Computed values

PW91 predicts that trigonal W3Co2Ni (P-3m1, trigonal) has a density of states within about 0.2 eV of the Fermi level of 0.955 states/eV per atom.
DFT-PBE predicts that Sc3AlO6 (R3) (on the lattice of Ga3AlO6) has a mean distance to the nearest neighbour of 1.902 Å and a mean distance from the Sc site to its 6 nearest neighbours of 2.058 Å.